Computed values

A substitutional vanadium impurity at the Sn site in rutile tin dioxide (space group #136) (charge 0, spin 1/2, about D2h symmetry, nucleus: Sn with 6 O at 2.05 to 2.10 Å, 3.69 Å from the atom with the most spin, mean of 4 alike) was studied in HSE (remark: the isotropic part lacks core polarization), where its smallest-magnitude principal value of the ¹¹⁹Sn hyperfine tensor equals -16.4 MHz, its A(¹¹⁹Sn) principal value (middle in magnitude) equals -16.5 MHz and its largest-magnitude ¹¹⁹Sn A-tensor principal component equals -18.0 MHz.
the reaction Al(CH₃)₃* → Al(CH₃)₂* + CH₃* on the Al/Rh termination of RhAl(110) precovered by PF₃ at 3.0 per nm² (1.01 nm² cell) was studied in r²SCAN+rVV10//rev-vdW-DF2 (remark: the same calculation in rev-vdW-DF2 missed its lab check on clean surfaces' barriers; the clean surface's value is doubtful), where its transition-state destabilisation relative to the clean surface, both energies referenced to the gas (positive = less stable) equals 0.18 eV.
An Oᵢ-Ti_Hf pair in baddeleyite-type hafnia (charge -1, spin 1/2, about C1 symmetry, nucleus: O with 1 O at 2.03 Å and 3 Hf at 2.08 to 2.22 Å, 2.03 Å from the atom with the most spin) was studied in PBEsol on HSE06 geometries (remark: this charge is never the stable one), where its Fermi contact hyperfine coupling a_iso of ¹⁷O equals -34.4 MHz, its ¹⁷O anisotropic hfi parameter (A∥ − a)/2 equals -61.5 MHz, its ¹⁷O C_Q equals -4.00 MHz and its net unpaired spin inside the atomic Voronoi polyhedron equals 0.380 electrons.
Within HSE06 on r²SCAN geometries, an O atom (bonded to 3 In and 1 Zn; to 2 In and 1 Zn without the defect; 2.89 Å from the defect) at interstitial H (charge +1; as a hydroxyl; nearest metals Zn at 2.4 Å, Zn at 2.4 Å, Zn at 2.5 Å, In at 2.7 Å and Zn at 2.7 Å) in amorphous In-Zn oxide (In:Zn = 1:5) (remark: such values missed their lab check; a learned potential made the glass) is found to have a ¹⁷O quadrupolar coupling constant C_Q of 2.94 MHz.
the loss of one Cl atom from adsorbed AlH(CH₃)Cl to the Al/Ru-terminated RuAl(110) surface, leaving AlH(CH₃)* and Cl* was studied in harmonic transition-state theory on RPBE//rev-vdW-DF2, where its log10 k_f(200 °C) in s⁻¹ equals 11.2, its log10 k_f(300 °C) in s⁻¹ equals 11.5, its log10 k_f(400 °C) in s⁻¹ equals 11.6, its log10 of the backward rate constant in site⁻¹ s⁻¹ at 300 °C and unit coverages equals 10.8 and its log10 of the reaction probability per gas-surface collision at 300 °C equals 0.0.
Within rev-vdW-DF2, an ordered monolayer of the carboxylic acid C11H5F17O2 (R-COOH → RCOO* + ½ H2, R = 1H,1H,2H,2H-perfluorodecyl) on unmodified NiAl (110) surface (2.47 molecules per nm², 2 per cell) (remark: not checked against measurements) is found to have a grafting energy per molecule from the vapour onto the ungrafted surface (favourable when negative) of -2.13 eV, an areal reaction energy ΔE/A (uncoated surface and gas as reference, ΔE < 0 favorable) of -5.3 eV/nm² and a work function of the bare surface of 4.89 eV.
Within HISS, a vacancy of O next to a vacancy of O in HfZrO4 (space group Pc) (on the O site with 2 Hf + 2 Zr neighbours at a mean 2.19 Å and the O site with 2 Hf + 2 Zr neighbours at a mean 2.19 Å, net spin 1 μB at charge +1 and 0 μB at charge 0, in a metastable form at charge +1) (remark: such values missed their lab check) is found to have an emission bandwidth at 0 K for electron capture by a center of charge +1 of 0.46 eV.
Within harmonic transition-state theory on optB88-vdW//rev-vdW-DF2, the Ta(CH₃)₃Cl₂* → Ta(CH₂)(CH₃)₂Cl₂* + H* step on Al-terminated Al₃Ta(110) at a C₂H₅ precoverage of 5.0 nm⁻² (1.4 nm² cell) (remark: the same calculation in rev-vdW-DF2 missed its lab check on clean surfaces' barriers; the layer rearranges into a higher form than its reference, and a lower one may exist; a lower path may have been missed; may be too fast, as any rise to the separated fragments isn't counted) is found to have a log10 k_f(200 °C) in s⁻¹ of -9.4, a log10 k_f(300 °C) in s⁻¹ of -5.8, a log10 k_f(400 °C) in s⁻¹ of -3.2 and a log10(s_r) at 300 °C, with s_r the reactive sticking coefficient without blocking by the layer of -18.0.
Within RPBE//rev-vdW-DF2, the loss of one Cl atom from adsorbed TiCl₂ to the Si/Ti-terminated Ti₅Si₃(0001) surface, leaving TiCl* and Cl* (remark: the program warned about an electronic state) is found to have a forward activation barrier from the adsorbed reactant of 0.38 eV.
the reaction SiH2I2* → SiHI2* + H* on Si-terminated C54-TiSi2(111) precovered with 4.4 CH3CH(CH3)O per nm² (1.36 nm² cell) was studied in harmonic transition-state theory on optB88-vdW//rev-vdW-DF2 (remark: the same calculation in rev-vdW-DF2 missed its lab check on clean surfaces' barriers; the surface itself rearranges; the layer rearranges into a lower form than its reference; an adsorbed state may be short-lived; the layer has a lower arrangement that the search missed; counts from the reactant's rearranged layer; the top may be too high, as its layer is in a higher form than the reactant's; the search may have missed a lower arrangement of the layer), where its log10 k_f(200 °C) in s⁻¹ equals -9.7, its log10 k_f(300 °C) in s⁻¹ equals -5.8 and its log10 k_f(400 °C) in s⁻¹ equals -3.2.
Within HSE, a V_N-S_N pair in wurtzite aluminum nitride (space group #186) (charge +1, spin 1/2, about C1 symmetry, nucleus: Al with 3 N at 1.87 to 1.89 Å, 3.12 Å from the atom with the most spin) is found to have a ²⁷Al quadrupolar coupling constant of 11.0 MHz, an asymmetry of the EFG tensor of 0.40, a net unpaired spin inside the atomic Voronoi polyhedron of 0.154 electrons, an integrated s spin density inside the atomic PAW sphere of 0.017 electrons, a p contribution to the site's PAW-sphere spin magnetisation of 0.031 electrons and a d-projected spin magnetization within the atom's PAW sphere of 0.006 electrons.
A Li_Ga-Cl_O pair in β-gallium(III) oxide (space group #12) (charge 0, spin 1/2, on the Ga site with 4 O at a mean 1.84 Å and the O site with 3 Ga at a mean 1.91 Å, about C1 symmetry, nucleus: Ga with 4 O at 1.82 to 1.89 Å, 1.89 Å from the atom with the most spin) was studied in r²SCAN on HSE06 geometries (remark: the isotropic part lacks core polarization; in a test radical the isotropic part was over 25% off the all-electron value), where its Fermi contact term for ⁶⁹Ga equals -77.9 MHz and its anisotropic part (A∥ − a_iso)/2 of the ⁶⁹Ga hyperfine interaction equals 1.51 MHz.
Within r²SCAN ΔSCF on HSE06 geometries, an Al atom (bonded to 3 O at 1.72 to 1.97 Å and 1 Al at 2.57 Å; 2.6 Å from the defect's centre; 0.7 Å into the amorphous Al2O3 from the interface) at an O vacancy with added H (charge -1; 1.4 Å into the amorphous Al2O3 from the interface) in a stack of amorphous Al2O3 on amorphous SiO2 (remark: atoms' shifts narrowly missed their lab check; one small model of the interface; includes a wider rearrangement of the stack; the frozen core made Al's shifts 12% off in test molecules) is found to have an Al 2p BE shift (reference: mean peak position inside the amorphous Al₂O₃, defect absent) of -1.15 eV.
Within HSE06 on r²SCAN geometries, a Zn atom (bonded to 4 O; 3.65 Å from the defect) (the lower in coupling of 2 such) at interstitial H (charge +1; as a hydroxyl; nearest metals Ga at 2.4 Å, Zn at 2.4 Å, Ga at 3.0 Å, Zn at 3.1 Å and Zn at 3.5 Å) in amorphous Ga-Zn mixed oxide with a molar Ga-to-Zn ratio of 1:1 (remark: such values missed their lab check; a learned potential made the glass) is found to have a C_Q(⁶⁷Zn) of -32.8 MHz.
A Mg_Ga-Cd_Ga pair in wurtzite gallium nitride (charge 0, spin 1, about Cs symmetry, nucleus: Cd with 4 N at 2.12 to 2.21 Å, part of the defect, 2.21 Å from the atom with the most spin) was studied in PBEsol on HSE06 geometries (remark: the isotropic part lacks core polarization), where its isotropic hyperfine parameter a(¹¹¹Cd) equals 149 MHz and its axial part (A∥ − a_iso)/2 of the cadmium-111 hyperfine interaction equals 12.4 MHz.
Within TASK on r²SCAN+rVV10 geometries, a ferroelectric o-phase (Pca21) Hf₀.₅Zr₀.₅O₂ (001) layer between two grounded W (110) contacts (8 cation planes thick, ordered alloy, bcc W strained to fit the film, abrupt single-domain model, polarization counted from cubic fluorite, with Nb in place of all the outermost cations and 1/2 O added for each outermost cation at its top interface) (remark: not checked against measurements; such voltages were far off in lab checks, mostly with the wrong sign) is found to have a top-minus-bottom electron barrier asymmetry at D = 0, expressed as a voltage of -0.09 V.
Within r²SCAN+rVV10, a loss peak (mostly the bend of OH bonded to three Al) in the infrared difference spectrum (after less before, reacting groups only, field normal to the surface, 20 cm-1 line width) of the step O-H* + HfCl4 → O-HfCl3* + HCl on amorphous Al2O3 with 7.2 OH per nm² (1.1 nm² cell) (remark: such values missed their lab check in r2SCAN+rVV10; one small patch, and a learned potential made the glass; other bonds also changed, which the equation doesn't show; the product may have lower forms) is found to have a harmonic vibrational frequency of 1132 1/cm.
Within r²SCAN+rVV10 on rescaled rev-vdW-DF2 geometries, Hf substituting for one Si atom in the outermost atomic layer of Si-terminated ZrSi₂(021) (axes c < a < b) (remark: the same calculation in rev-vdW-DF2 missed its lab check on pure metals) is found to have an energy to replace one silicon atom with hafnium using the elemental solids as reservoirs of 2.08 eV and an energy of segregation from the corresponding site 5.6 Å deep to this site (negative if favorable) of 0.49 eV.
Within DD-PBE0 on HSE06 geometries, a Hf_Zr-Cl_O pair in monoclinic zirconium dioxide (charge 0, spin 1/2, on the O site with 3 Zr at a mean 2.09 Å, about C1 symmetry, nucleus: Zr with 7 O at 2.06 to 2.29 Å, 5.58 Å from the atom with the most spin) (remark: hardly checked against measurements for such a metal; the orbital term is left out, and may be large; the isotropic part lacks core polarization) is found to have a Zr-91 spin-dipolar hyperfine constant A_dip (A∥ = A_iso + 2A_dip) of 0.32 MHz.
Within RPBE//r²SCAN+rVV10, the reaction AsH3(g) → AsH2* + H* (dissociative adsorption; AsH2 goes to the Al atom and H to the Sb atom) at two bonded surface atoms (bare Al and bare Sb) on unpassivated clean AlSb(110) surface (1.61 nm² cell) (remark: not checked against measurements) is found to have an E_ads before reaction (negative = bound) of -0.22 eV, a reaction energy with the separated reactants as the zero of energy, to the product of 0.15 eV and a reaction energy at the most stable site found, from separated reactants to product of -0.24 eV.
a Ga vacancy with added 3 H near the interface of Al₂SiO₅ on GaN(0001) (3.5 Å into the GaN from interface 1, the Ga face, (0001), of GaN against Al2SiO5) was studied in r²SCAN (remark: one site in one model; not checked against measurements), where its binding energy (positive if bound) relative to 3 separate atoms of interstitial H 5.1 Å into the GaN (Fermi level at the CBM of GaN) equals 10.03 eV.
The band of the Si-O stretch of OH bonded to Si (2 modes per cell) at the reacting site before the step Hf-O-H* + SiCl4 → Hf-O-SiCl3* + HCl (earlier: HfCl4 binds at O-H and loses Cl as HCl, then H2O replaces the grafted group's Cl with OH, releasing HCl (three times)) on α-cristobalite SiO₂(101) slab bearing 4.9 single silanols (≡Si-OH) per square nanometer of surface (1.6 nm² cell) was studied in GGA-PBEsol, where its mean length of the bonds involved in the stretch equals 1.623 Å.
OH adsorbed on Mo(321) precovered with 2.4 (Cp) per nm² (1.67 nm² cell) was studied in optB88-vdW//rev-vdW-DF2 (remark: the same calculation in rev-vdW-DF2 missed its lab check on clean surfaces; the layer rearranges into a lower form than its reference; the clean surface's cell may differ in width), where its E_ads − E_ads(clean surface), positive if weaker equals 0.19 eV.
The vacancy on the Zn sublattice near the core of the pure-screw threading dislocation with b = [0001] in hexagonal zinc oxide (ZnO) (space group #186) (Burgers vector [0001], line along [0001], lowest core structure found, one defect per 10.4 Å of line) was studied in HSE06 on r²SCAN geometries (remark: the same calculation in r2SCAN missed its lab check in Si), where its E_b to the dislocation (E_b > 0 attractive), E_F − E_VBM = 0.39 eV equals 5.97 eV and its E_b to the dislocation (E_b > 0 attractive), E_F − E_VBM = 2.42 eV equals 1.99 eV.